crystal, system, functional, shortest adsorbate-to-substrate C–Ru bond distance [Å]
atomic carbon adsorbed on ruthenium (0001) with nitrogen preadsorbed at 5.9 atoms/nm², simulation cell of 1.02 nm² in the surface plane, rev-vdW-DF2, 1.89